Relaxed structures from a DFT study of interstitial Ni at the 30° Shockley partial in Ge (Fd-3m)

They can include metastable forms and reference structures, such as a clean host or a free molecule. Learned potentials proposed many of the starting structures, and made any amorphous part.

The defect in the dipole's cell (Ge576Ni, charge -1, net moment 1 μB), relaxed in r2SCAN:
577
Lattice="21.4749 -19.7064 0.976 20.3655 19.7064 -0.8394 0 0 16.0607" pbc="T T T"
Ge 12.509 9.429 -0.344
Ge 28.773 10.245 -0.275
Ge 17.222 6.151 -0.167
Ge 26.498 6.956 -0.185
Ge 19.522 9.421 -0.153
Ge 26.472 9.406 -0.196
Ge 14.846 10.251 -0.221
Ge 14.866 12.726 -0.204
Ge 21.945 2.86 -0.054
Ge 17.278 3.691 -0.096
Ge 24.249 3.682 -0.078
Ge 24.19 6.137 -0.136
Ge 19.545 6.962 -0.137
Ge 21.843 10.236 -0.147
Ge 21.847 12.695 -0.118
Ge 17.21 13.531 -0.129
Ge 24.164 13.513 -0.143
Ge 24.201 15.97 -0.076
Ge 17.263 15.995 -0.049
Ge 19.609 16.813 -0.026
Ge 19.746 -0.415 0.085
Ge 15.197 0.406 0.072
Ge 22.046 0.404 0.063
Ge 12.933 -0.43 0.154
Ge 12.967 -2.901 0.288
Ge 26.89 -2.867 0.262
Ge 29.303 -6.974 0.416
Ge 31.648 -3.652 0.443
Ge 10.745 -6.306 0.463
Ge 31.627 -6.13 0.517
Ge 10.739 -3.898 0.461
Ge 8.409 -7.029 0.587
Ge 6.138 -2.897 0.703
Ge 33.965 -2.747 0.754
Ge 6.202 -0.41 0.879
Ge 3.946 0.428 0.978
Ge 41.288 -0.422 1.118
Ge 39.001 0.416 1.18
Ge 4.231 2.887 1.205
Ge 6.601 3.688 1.282
Ge 6.647 6.156 1.368
Ni 34.371 -0.466 1.475
Ge 34.571 3.755 1.525
Ge 34.584 6.193 1.552
Ge 8.996 6.945 1.577
Ge 11.346 10.282 1.634
Ge 13.71 6.141 1.742
Ge 29.967 6.993 1.678
Ge 29.946 9.435 1.699
Ge 9.599 -0.654 1.795
Ge 11.434 2.812 1.752
Ge 32.299 2.879 1.764
Ge 13.753 3.674 1.83
Ge 27.672 6.143 1.809
Ge 16.037 6.968 1.823
Ge 16.023 9.434 1.798
Ge 18.354 10.246 1.849
Ge 25.313 10.225 1.82
Ge 25.311 12.675 1.844
Ge 18.458 2.865 1.936
Ge 25.425 2.862 1.929
Ge 20.771 3.682 1.941
Ge 27.722 3.687 1.866
Ge 20.712 6.139 1.88
Ge 23.027 6.955 1.871
Ge 23.001 9.41 1.857
Ge 18.366 12.709 1.879
Ge 20.695 13.522 1.899
Ge 25.561 0.405 2.019
Ge 20.745 15.982 1.974
Ge 23.07 16.807 1.956
Ge 16.286 -0.419 2.133
Ge 23.258 -0.418 2.059
Ge 30.172 -0.363 2.051
Ge 11.747 0.384 2.134
Ge 18.585 0.41 2.09
Ge 18.765 -16.814 2.199
Ge 21.085 -15.984 2.178
Ge 21.067 -3.689 2.208
Ge 16.419 -2.876 2.225
Ge 23.38 -2.872 2.21
Ge 21.138 -13.525 2.252
Ge 16.523 -12.691 2.314
Ge 23.463 -12.708 2.265
Ge 16.523 -10.241 2.337
Ge 23.478 -10.246 2.297
Ge 18.834 -9.419 2.295
Ge 25.806 -9.433 2.342
Ge 18.81 -6.965 2.28
Ge 25.795 -6.968 2.321
Ge 14.17 -6.168 2.349
Ge 21.123 -6.146 2.267
Ge 14.127 -3.713 2.292
Ge 28.09 -3.679 2.313
Ge 28.122 -6.146 2.398
Ge 9.58 -3.012 2.434
Ge 30.405 -2.811 2.372
Ge 30.491 -10.274 2.505
Ge 11.896 -9.467 2.462
Ge 11.88 -7.027 2.483
Ge 32.43 0.497 2.461
Ge 32.836 -6.935 2.557
Ge 7.253 -6.221 2.612
Ge 35.166 -6.072 2.735
Ge 7.275 -3.781 2.655
Ge 35.207 -3.558 2.801
Ge 7.577 0.374 2.803
Ge 37.594 -2.838 2.934
Ge 2.831 -0.426 2.979
Ge 0.549 0.419 3.041
Ge 37.819 -0.377 3.169
Ge 35.543 0.496 3.213
Ge 7.801 2.824 3.271
Ge 35.719 2.929 3.503
Ge 10.176 6.085 3.621
Ge 33.431 7.005 3.577
Ge 10.172 3.587 3.685
Ge 31.118 3.851 3.69
Ge 31.101 6.262 3.696
Ge 12.51 6.946 3.721
Ge 12.512 9.433 3.67
Ge 28.789 10.231 3.734
Ge 17.216 6.145 3.848
Ge 26.508 6.962 3.823
Ge 26.478 9.413 3.816
Ge 14.841 10.277 3.779
Ge 14.851 12.763 3.789
Ge 14.949 2.856 3.882
Ge 28.88 2.88 3.876
Ge 17.271 3.683 3.92
Ge 24.256 3.681 3.932
Ge 24.201 6.137 3.876
Ge 19.539 6.96 3.878
Ge 19.521 9.42 3.859
Ge 21.843 10.237 3.866
Ge 21.855 12.697 3.893
Ge 17.201 13.543 3.883
Ge 24.176 13.514 3.869
Ge 24.222 15.973 3.932
Ge 28.92 0.41 4.005
Ge 21.952 2.862 3.958
Ge 17.254 16.008 3.961
Ge 19.598 16.817 3.996
Ge 19.794 -0.413 4.086
Ge 26.651 -0.415 4.082
Ge 15.072 0.403 4.12
Ge 22.094 0.407 4.062
Ge 22.219 -16.815 4.176
Ge 17.65 -15.958 4.238
Ge 24.559 -15.986 4.198
Ge 17.592 -3.696 4.232
Ge 24.56 -3.694 4.243
Ge 19.894 -2.869 4.203
Ge 12.765 -0.456 4.232
Ge 17.68 -13.509 4.301
Ge 24.619 -13.524 4.276
Ge 19.991 -12.691 4.27
Ge 26.959 -12.713 4.341
Ge 19.995 -10.236 4.3
Ge 22.313 -9.421 4.301
Ge 15.343 -6.975 4.344
Ge 22.291 -6.964 4.285
Ge 24.612 -6.152 4.311
Ge 17.648 -6.15 4.289
Ge 12.969 -2.904 4.309
Ge 26.875 -2.865 4.278
Ge 13.066 -10.27 4.439
Ge 26.985 -10.242 4.364
Ge 15.365 -9.425 4.355
Ge 29.335 -6.941 4.432
Ge 29.324 -9.426 4.484
Ge 10.698 -6.177 4.487
Ge 31.672 -6.075 4.527
Ge 10.681 -3.713 4.492
Ge 31.687 -3.577 4.452
Ge 8.405 -7.027 4.601
Ge 6.183 -2.928 4.708
Ge 6.4 -0.46 4.824
Ge 34.072 -2.792 4.85
Ge 4.099 0.407 4.942
Ge 32.317 0.628 5.03
Ge 41.217 -0.418 5.166
Ge 38.929 0.429 5.233
Ge 4.255 2.877 5.208
Ge 34.491 -0.373 5.271
Ge 6.616 3.68 5.277
Ge 6.657 6.151 5.372
Ge 34.584 3.796 5.513
Ge 32.29 2.994 5.627
Ge 34.588 6.225 5.571
Ge 9.002 6.943 5.587
Ge 11.344 10.282 5.648
Ge 29.956 7.008 5.737
Ge 29.943 9.445 5.738
Ge 11.403 2.793 5.782
Ge 13.737 3.656 5.849
Ge 13.7 6.129 5.761
Ge 27.662 6.153 5.83
Ge 16.029 6.965 5.832
Ge 16.018 9.437 5.8
Ge 25.312 10.222 5.834
Ge 18.463 2.865 5.946
Ge 27.708 3.7 5.873
Ge 20.715 6.139 5.891
Ge 23.029 6.954 5.881
Ge 23 9.408 5.869
Ge 18.353 10.243 5.859
Ge 18.369 12.706 5.883
Ge 25.306 12.671 5.864
Ge 20.7 13.522 5.907
Ge 30.254 -0.368 5.956
Ge 25.415 2.866 5.952
Ge 20.774 3.683 5.952
Ge 20.757 15.982 5.979
Ge 23.085 16.808 5.961
Ge 16.323 -0.42 6.097
Ge 23.223 -0.417 6.107
Ge 18.612 0.411 6.07
Ge 25.513 0.41 6.08
Ge 18.758 -16.808 6.23
Ge 21.082 -15.981 6.203
Ge 21.063 -3.689 6.226
Ge 16.423 -2.877 6.231
Ge 23.373 -2.872 6.228
Ge 21.135 -13.522 6.271
Ge 16.531 -12.68 6.324
Ge 23.46 -12.7 6.285
Ge 23.48 -10.239 6.312
Ge 18.836 -9.415 6.313
Ge 18.809 -6.962 6.301
Ge 25.804 -6.959 6.334
Ge 21.12 -6.145 6.286
Ge 14.132 -3.715 6.313
Ge 28.101 -3.662 6.323
Ge 11.574 0.357 6.256
Ge 16.525 -10.232 6.353
Ge 25.811 -9.424 6.359
Ge 11.884 -7.03 6.446
Ge 14.176 -6.169 6.357
Ge 28.135 -6.132 6.409
Ge 30.434 -2.805 6.389
Ge 30.493 -10.276 6.52
Ge 11.895 -9.467 6.45
Ge 32.834 -6.936 6.579
Ge 7.247 -6.228 6.634
Ge 9.547 -3.003 6.584
Ge 7.253 -3.791 6.704
Ge 35.178 -6.136 6.787
Ge 35.216 -3.663 6.868
Ge 2.897 -0.423 6.933
Ge 7.393 0.411 6.926
Ge 37.582 -2.87 6.964
Ge 0.609 0.419 7.006
Ge 37.752 -0.402 7.239
Ge 9.53 -0.65 7.258
Ge 7.764 2.845 7.304
Ge 35.454 0.456 7.385
Ge 35.66 2.92 7.5
Ge 10.166 6.087 7.64
Ge 33.429 7.019 7.599
Ge 10.153 3.592 7.706
Ge 31.154 3.716 7.702
Ge 31.134 6.173 7.708
Ge 12.504 6.943 7.736
Ge 12.511 9.428 7.684
Ge 26.495 6.961 7.842
Ge 26.471 9.41 7.833
Ge 14.85 10.244 7.801
Ge 28.773 10.246 7.753
Ge 14.875 12.715 7.817
Ge 14.964 2.855 7.893
Ge 28.869 2.894 7.88
Ge 17.278 3.692 7.93
Ge 24.245 3.685 7.95
Ge 24.188 6.139 7.894
Ge 17.222 6.152 7.857
Ge 19.545 6.963 7.89
Ge 19.522 9.422 7.872
Ge 21.844 10.235 7.881
Ge 21.847 12.695 7.909
Ge 17.216 13.524 7.896
Ge 24.165 13.512 7.886
Ge 29.057 0.443 7.964
Ge 21.941 2.862 7.976
Ge 17.275 15.986 7.974
Ge 24.203 15.969 7.953
Ge 19.618 16.811 8.004
Ge 19.742 -0.414 8.115
Ge 26.753 -0.409 8.065
Ge 15.199 0.405 8.102
Ge 22.04 0.406 8.091
Ge 22.237 -16.816 8.185
Ge 24.574 -15.989 8.202
Ge 17.582 -3.692 8.25
Ge 19.884 -2.869 8.22
Ge 12.934 -0.43 8.184
Ge 17.616 -15.976 8.258
Ge 17.661 -13.52 8.32
Ge 24.626 -13.527 8.284
Ge 19.98 -12.701 8.288
Ge 19.993 -10.243 8.315
Ge 22.312 -9.423 8.317
Ge 22.296 -6.964 8.299
Ge 17.636 -6.147 8.307
Ge 24.618 -6.147 8.325
Ge 24.565 -3.687 8.255
Ge 12.968 -2.902 8.318
Ge 26.887 -2.862 8.291
Ge 26.966 -12.722 8.35
Ge 26.986 -10.249 8.377
Ge 15.359 -9.427 8.372
Ge 15.331 -6.977 8.363
Ge 29.326 -6.945 8.449
Ge 13.047 -10.243 8.46
Ge 29.323 -9.43 8.498
Ge 10.746 -6.307 8.495
Ge 31.661 -6.086 8.549
Ge 10.739 -3.899 8.492
Ge 31.663 -3.589 8.487
Ge 8.409 -7.028 8.616
Ge 6.14 -2.899 8.733
Ge 34.039 -2.828 8.885
Ge 6.203 -0.413 8.907
Ge 3.948 0.427 9.005
Ge 41.298 -0.423 9.143
Ge 39.015 0.419 9.204
Ge 4.234 2.886 9.236
Ge 6.602 3.687 9.312
Ge 34.272 -0.387 9.39
Ge 6.647 6.154 9.398
Ge 34.567 3.768 9.55
Ge 34.584 6.206 9.585
Ge 8.995 6.941 9.607
Ge 29.957 7.01 9.716
Ge 29.942 9.447 9.735
Ge 11.344 10.271 9.663
Ge 9.599 -0.656 9.825
Ge 11.434 2.81 9.782
Ge 32.258 3.009 9.75
Ge 13.711 6.137 9.771
Ge 27.665 6.156 9.84
Ge 16.039 6.961 9.85
Ge 16.027 9.424 9.823
Ge 13.754 3.671 9.859
Ge 27.711 3.703 9.895
Ge 20.711 6.141 9.91
Ge 23.026 6.955 9.902
Ge 23 9.41 9.887
Ge 18.356 10.239 9.877
Ge 25.313 10.225 9.851
Ge 18.37 12.7 9.907
Ge 25.31 12.675 9.875
Ge 20.698 13.518 9.929
Ge 25.54 0.41 10.049
Ge 18.457 2.868 9.966
Ge 25.417 2.867 9.959
Ge 20.771 3.684 9.972
Ge 20.748 15.977 10.005
Ge 23.073 16.805 9.986
Ge 23.243 -0.416 10.09
Ge 30.09 -0.385 10.052
Ge 18.584 0.412 10.121
Ge 18.765 -16.815 10.233
Ge 21.087 -15.986 10.208
Ge 21.063 -3.689 10.237
Ge 23.374 -2.871 10.239
Ge 16.285 -0.418 10.164
Ge 11.748 0.382 10.164
Ge 21.137 -13.527 10.282
Ge 16.524 -12.687 10.346
Ge 23.463 -12.708 10.296
Ge 23.479 -10.246 10.326
Ge 18.834 -9.419 10.326
Ge 18.809 -6.965 10.311
Ge 25.796 -6.967 10.35
Ge 21.121 -6.146 10.297
Ge 14.126 -3.711 10.324
Ge 28.082 -3.676 10.343
Ge 16.419 -2.875 10.256
Ge 16.523 -10.237 10.369
Ge 25.808 -9.431 10.372
Ge 14.17 -6.166 10.381
Ge 28.124 -6.143 10.429
Ge 30.403 -2.815 10.423
Ge 32.249 0.65 10.358
Ge 30.49 -10.279 10.536
Ge 11.896 -9.464 10.5
Ge 11.88 -7.025 10.518
Ge 9.58 -3.013 10.465
Ge 32.839 -6.948 10.592
Ge 7.254 -6.223 10.645
Ge 7.276 -3.783 10.687
Ge 35.189 -6.162 10.792
Ge 7.576 0.373 10.833
Ge 35.232 -3.695 10.872
Ge 37.603 -2.896 10.969
Ge 2.837 -0.428 11.006
Ge 0.557 0.416 11.068
Ge 37.892 -0.437 11.201
Ge 35.631 0.392 11.325
Ge 7.8 2.821 11.301
Ge 35.696 2.877 11.505
Ge 33.435 6.995 11.62
Ge 10.171 3.582 11.715
Ge 31.106 3.871 11.739
Ge 10.174 6.079 11.651
Ge 31.095 6.279 11.734
Ge 12.511 9.42 11.7
Ge 12.509 6.937 11.75
Ge 26.477 9.415 11.849
Ge 14.849 10.237 11.817
Ge 28.789 10.229 11.775
Ge 14.867 12.705 11.838
Ge 14.948 2.856 11.913
Ge 28.868 2.89 11.898
Ge 17.215 6.145 11.88
Ge 24.2 6.138 11.909
Ge 19.539 6.96 11.91
Ge 26.507 6.964 11.859
Ge 19.521 9.42 11.891
Ge 21.843 10.236 11.898
Ge 21.855 12.695 11.926
Ge 17.207 13.516 11.917
Ge 24.175 13.513 11.9
Ge 28.898 0.423 12.031
Ge 21.952 2.863 11.991
Ge 17.27 3.684 11.952
Ge 24.257 3.682 11.967
Ge 17.257 15.975 12.005
Ge 24.222 15.973 11.965
Ge 19.597 16.807 12.027
Ge 19.792 -0.411 12.119
Ge 26.635 -0.413 12.104
Ge 22.091 0.408 12.098
Ge 22.22 -16.818 12.207
Ge 24.559 -15.988 12.227
Ge 19.893 -2.868 12.234
Ge 15.072 0.403 12.152
Ge 17.633 -15.985 12.267
Ge 17.668 -13.528 12.332
Ge 24.618 -13.527 12.306
Ge 19.983 -12.704 12.3
Ge 19.99 -10.246 12.329
Ge 22.309 -9.427 12.33
Ge 22.288 -6.969 12.314
Ge 17.647 -6.15 12.32
Ge 24.608 -6.154 12.34
Ge 17.591 -3.695 12.263
Ge 24.552 -3.695 12.269
Ge 12.969 -2.903 12.341
Ge 26.864 -2.863 12.307
Ge 12.765 -0.455 12.263
Ge 26.957 -12.716 12.37
Ge 26.982 -10.246 12.394
Ge 15.364 -9.425 12.387
Ge 15.342 -6.975 12.376
Ge 13.069 -10.277 12.475
Ge 29.321 -9.433 12.513
Ge 29.33 -6.949 12.463
Ge 10.697 -6.175 12.52
Ge 10.681 -3.712 12.524
Ge 31.682 -3.599 12.496
Ge 8.405 -7.028 12.637
Ge 31.668 -6.094 12.559
Ge 6.183 -2.928 12.739
Ge 34.072 -2.85 12.874
Ge 6.4 -0.461 12.856
Ge 32.328 0.61 12.908
Ge 4.098 0.405 12.973
Ge 41.235 -0.427 13.195
Ge 4.253 2.875 13.238
Ge 38.954 0.415 13.265
Ge 6.614 3.676 13.306
Ge 34.486 -0.432 13.354
Ge 6.654 6.146 13.402
Ge 32.293 2.954 13.645
Ge 34.596 3.731 13.557
Ge 34.596 6.179 13.602
Ge 8.999 6.936 13.616
Ge 11.339 10.266 13.676
Ge 11.402 2.793 13.813
Ge 13.699 6.127 13.793
Ge 29.964 6.994 13.789
Ge 16.02 9.427 13.844
Ge 29.946 9.436 13.778
Ge 30.275 -0.374 13.947
Ge 13.736 3.655 13.881
Ge 27.716 3.697 13.912
Ge 20.714 6.14 13.924
Ge 27.665 6.15 13.864
Ge 16.03 6.959 13.871
Ge 23.028 6.954 13.914
Ge 22.999 9.408 13.902
Ge 18.353 10.238 13.896
Ge 25.311 10.221 13.868
Ge 18.371 12.701 13.925
Ge 25.305 12.671 13.897
Ge 20.7 13.519 13.941
Ge 18.462 2.866 13.979
Ge 25.421 2.864 13.985
Ge 20.774 3.683 13.985
Ge 20.755 15.979 14.014
Ge 23.082 16.808 13.993
Ge 16.323 -0.42 14.13
Ge 23.229 -0.418 14.14
Ge 18.612 0.411 14.104
Ge 25.523 0.407 14.119
Ge 21.076 -15.986 14.23
Ge 18.752 -16.817 14.261
Ge 21.131 -13.527 14.301
Ge 23.456 -12.704 14.314
Ge 23.477 -10.243 14.342
Ge 18.833 -9.422 14.343
Ge 18.807 -6.967 14.331
Ge 21.12 -6.148 14.316
Ge 14.132 -3.715 14.345
Ge 21.062 -3.69 14.256
Ge 28.09 -3.664 14.345
Ge 16.423 -2.877 14.262
Ge 23.373 -2.873 14.26
Ge 11.572 0.357 14.287
Ge 16.528 -12.693 14.356
Ge 16.523 -10.242 14.383
Ge 25.807 -9.429 14.389
Ge 25.798 -6.963 14.363
Ge 14.175 -6.17 14.388
Ge 28.127 -6.137 14.437
Ge 30.425 -2.821 14.425
Ge 30.487 -10.285 14.55
Ge 11.896 -9.47 14.482
Ge 11.884 -7.032 14.477
Ge 32.826 -6.958 14.613
Ge 9.546 -3.001 14.615
Ge 7.245 -6.227 14.667
Ge 7.252 -3.79 14.736
Ge 35.175 -6.174 14.81
Ge 35.19 -3.715 14.903
Ge 37.56 -2.902 14.991
Ge 2.895 -0.423 14.967
Ge 0.607 0.415 15.042
Ge 7.391 0.412 14.958
Ge 37.775 -0.436 15.247
Ge 9.528 -0.648 15.29
Ge 7.763 2.846 15.335
Ge 35.484 0.354 15.617
Ge 35.667 2.847 15.554
Ge 33.436 6.999 15.625
Ge 10.152 3.592 15.737
Ge 10.165 6.087 15.671
Ge 31.154 6.12 15.746
Ge 31.193 3.644 15.767
Ge 12.503 6.944 15.769
Ge 32.887 -0.473 15.899
Ge 14.964 2.855 15.925
Ge 28.886 2.876 15.913
Ge 29.104 0.429 16.004
Ge 26.785 -0.413 16.095
Ge 22.231 -16.819 16.215
Ge 24.569 -15.994 16.231
Ge 17.603 -15.988 16.288
Ge 24.621 -13.533 16.314
Ge 19.977 -12.705 16.318
Ge 19.992 -10.246 16.346
Ge 22.311 -9.425 16.347
Ge 22.296 -6.965 16.329
Ge 17.636 -6.15 16.336
Ge 17.583 -3.694 16.28
Ge 24.567 -3.688 16.285
Ge 19.886 -2.871 16.251
Ge 17.661 -13.529 16.351
Ge 26.959 -12.731 16.38
Ge 26.976 -10.262 16.407
Ge 15.358 -9.433 16.402
Ge 15.331 -6.981 16.393
Ge 24.618 -6.149 16.355
Ge 13.05 -10.258 16.484
Ge 29.308 -9.449 16.527
